{"compound": "Sc3Pt2Ga9", "space_group": "Immm", "method": "DFT (r2SCAN)", "distance between nearest gallium atoms [Å]": 2.42, "Pt–Ga nearest-neighbor distance [Å]": 2.53, "Sc–Ga nearest-neighbor distance [Å]": 2.95}